Calculated properties

Compound & Symmetry & System & Theory & Remark & Substitution energy E$_{sub}$ [eV] \\
\hline
In$_{2}$Ga$_{4}$PAs$_{5}$ & #156 & Ge$_{\mathrm{In}}$ defect (next to 1 As and 3 P), 1 in 8 & PET-OMat-S (machine-learned potential) & - & 0.78 \\
PtOF$_{2}$ & - & Cl$_{\mathrm{F}}$ defect (2-fold site) in a sheet, 1 in 16 & r2SCAN & doubtful: the cell isn't fully relaxed & 1.37 \\
D03 Fe$_{3}$Ga & - & As$_{\mathrm{Fe}}$ defect (next to 4 Fe and 4 Ga), 1 in 24 & r2SCAN+rVV10 & - & 0.77 \\
Ba$_{3}$In$_{2}$P$_{4}$ & #15 & Si$_{\mathrm{P}}$ defect (site 1 of 2), 1 in 16 & PBEsol & - & 1.95 \\
Ti$_{2}$NbAl$_{9}$ & #139 & Sc$_{\mathrm{Ti}}$ defect, 1 in 8 & r2SCAN+SOC & doubtful: it includes the strain energy of another functional's geometry & 0.39 \\
D022 vanadium trialuminide & #139 & Pd$_{\mathrm{Al}}$ defect (site 1 of 2), 1 in 27 & BLYP & doubtful: it includes the strain energy of another functional's geometry & 0.19 \\
hafnium disilicide & #15 & Zn$_{\mathrm{Si}}$ defect (next to 6 Hf and 2 Si), 1 in 20 & r2SCAN & - & 0.03 \\
Zr3AlN & Cmcm & Hf substituting for Zr (14-fold site), 1 in 18 & optPBE-vdW & - & 0.06 \\
CdSnAsSb & R3m & In substituting for Cd, 1 in 7 & r2SCAN+SOC & doubtful & -0.04 \\
TlMnAlF$_{6}$ & #149 & Cl$_{\mathrm{F}}$ defect, 1 in 18 & r2SCAN & - & 2.22 \\
MnGaGe & #129 & Li$_{\mathrm{Ga}}$ defect, 1 in 8 & PBEsol & - & -0.22 \\
Cr$_{4}$BiSe$_{8}$ & #166 & Al$_{\mathrm{Cr}}$ defect (site 1 of 2), 1 in 8 & r2SCAN & - & -0.28 \\
ordered Mg$_{0.25}$Cd$_{0.5}$Hg$_{0.25}$Te & #38 & In$_{\mathrm{Cd}}$ defect, 1 in 8 & AM05 & doubtful: it includes the strain energy of another functional's geometry & 0.67 \\
V$_{11}$Ru & #12 & Ta$_{\mathrm{V}}$ defect (site 3 of 5), 1 in 22 & LDA & doubtful: it includes the strain energy of another functional's geometry & 0.32 \\
Fe$_{3}$Co$_{4}$Pt$_{3}$Ni$_{2}$ & #6 & Au$_{\mathrm{Ni}}$ defect (13-fold site), 1 in 6 & PBEsol & - & 0.60 \\
AlB2-type hafnium diboride & - & Ni$_{\mathrm{Hf}}$ defect, 1 in 8 & r2SCAN+rVV10 & - & 4.78 \\
Ta$_{3}$W$_{2}$Fe & #123 & Al$_{\mathrm{Fe}}$ defect, 1 in 4 & PBEsol & - & 0.29 \\
L12 TiIr3 & Pm-3m & Mo substituting for Ti, 1 in 8 & PBEsol & - & 1.22 \\
chalcopyrite zinc tin phosphide & - & S$_{\mathrm{P}}$ defect, 1 in 16 & N12 & doubtful: it includes the strain energy of another functional's geometry & 0.37 \\
W$_{4}$Ag & #87 & Cd$_{\mathrm{Ag}}$ defect, 1 in 5 & HSE06 & - & -0.40 \\
cristobalite-type germanium oxide & #92 & Sn$_{\mathrm{Ge}}$ defect, 1 in 8 & PBEsol & - & 0.96 \\
Ta$_{4}$MoSi$_{3}$C$_{8}$ & #156 & Ge$_{\mathrm{C}}$ defect (site 4 of 8), 1 in 24 & LDA & doubtful: it includes the strain energy of another functional's geometry & 0.28 \\
TiMo5Al2 & P-4m2 & Cd substituting for Al, 1 in 8 & r2SCAN+D3(BJ)-ATM & doubtful: it includes the strain energy of another functional's geometry & 2.38 \\
SrIrGe$_{2}$ & #15 & Ca$_{\mathrm{Sr}}$ defect, 1 in 8 & r2SCAN+SOC & doubtful: it includes the strain energy of another functional's geometry & 0.07 \\
Co$_{2}$Pd$_{3}$Ni & #8 & Ga$_{\mathrm{Ni}}$ defect, 1 in 6 & PBEsol & - & -1.29 \\
Cu2CdGeSTe3 & Cm & P substituting for Te (site 1 of 2), 1 in 12 & r2SCAN+SOC & doubtful: it includes the strain energy of another functional's geometry & 0.60 \\
Sc2GeSb2Te7 & P-3m1 & P substituting for Te (next to 3 Sc), 1 in 21 & rVV10 & doubtful & 1.01 \\
Pb$_{6}$Se$_{5}$Te & #164 & Na$_{\mathrm{Pb}}$ defect (site 1 of 3), 1 in 18 & LDA & doubtful: it includes the strain energy of another functional's geometry & -0.65 \\
Cu$_{3}$AsS$_{4}$ & #215 & Mo$_{\mathrm{Cu}}$ defect, 1 in 12 & r2SCAN+SOC & doubtful: it includes the strain energy of another functional's geometry & -0.06 \\
LaNiSb & #194 & Pb$_{\mathrm{Sb}}$ defect, 1 in 8 & rev-vdW-DF2 & doubtful: it includes the strain energy of another functional's geometry & 1.51 \\
gamma′-trinickel aluminide & - & Pt$_{\mathrm{Ni}}$ defect, 1 in 24 & PBEsol & - & -0.42 \\
MgPb2Se3 & P-3m1 & S substituting for Se (site 3 of 4), 1 in 18 & PBEsol & - & -0.08 \\